First-principles data

Crystal; Symmetry; System; Functional; Remark; Result
AcCN2F (010); P21/m, monoclinic; film thickness 12.3 Å; r²SCAN+SOC; doubtful: it includes the strain energy of another functional's geometry; specific surface energy 0.75 J/m^2
HfNbWC3 (hafnium niobium tungsten carbide); P3m1, trigonal; (11-20) slab, film thickness 6.3 Å; HSE06; -; electronic DOS in a window of about ±0.2 eV centered on the Fermi energy 0.376 states/eV per atom
Nb3WCN3; P3m1; (11-20) surface, 4.4 Å film; PBEsol; -; vacuum work function 4.03 eV
CeIrAlH2 (cerium iridium aluminum hydride); P63/mmc, hexagonal; neutral Ce-on-Al antisite (CeAl), 30-atom supercell, referenced to the pure elements; HSE06; doubtful: it includes the strain energy of another functional's geometry; formation enthalpy -2.30 eV